1. φ-AgIn<sub>2</sub>, cadmium replacing silver, 1 in 8: GGA-PBEsol substitution energy E<sub>sub</sub> 0.32 eV
2. Hf3Zr2Se10, Sn substituting for Zr in a sheet, 1 in 4: WC CBM depth below vacuum 5.56 eV
3. Ga2BAs2Sb (space group Imm2), (100) surface, 3.9 Å film: PET-MAD-S 1.6 (machine-learned potential) specific surface energy 0.61 J/m²
4. MgIrO<sub>4</sub> (001) (space group P2<sub>1</sub>/c, no. 14), 7.5 Å film: r2SCAN meta-GGA near-Fermi-level density of states (DOS, window half-width ≈ 0.2 eV) 0.680 states/eV per atom
5. MgTi2Nb (space group P4/mmm), Hf substituting for Ti, 1 in 16: OFR2 (remark: doubtful: it includes the strain energy of another functional's geometry) substitution energy E<sub>sub</sub> 0.09 eV
6. Sr<sub>3</sub>Al<sub>2</sub>SnO<sub>9</sub> (space group P-3m1, no. 164), silicon replacing aluminum, 16.7% Si: r²SCAN+D3(BJ) (remark: doubtful: the average over energy may be far from the value at the Fermi level itself, and can even change the other way) near-Fermi-level density of states (DOS, window half-width ≈ 0.4 eV) 0.495 states/eV per atom
7. Ca<sub>2</sub>Al<sub>3</sub>Si<sub>4</sub> (space group P2<sub>1</sub>, no. 4): r2SCAN meta-GGA lattice parameter a 5.755 Å, unit-cell parameter b 7.871 Å, c-axis length 7.948 Å
8. Zr<sub>3</sub>AlC<sub>2</sub> MAX phase, scandium replacing zirconium (3-fold site), 16.7% Sc: HSE06 hybrid DFT near-Fermi-level density of states (DOS, window half-width ≈ 0.4 eV) 0.273 states/eV per atom